Simulation summary

formula, symmetry, system, method, volume per atom [A^3/atom]
YAgTe2 (yttrium silver telluride), "R-3m, #166", no spin, r2SCAN+rVV10, 28.8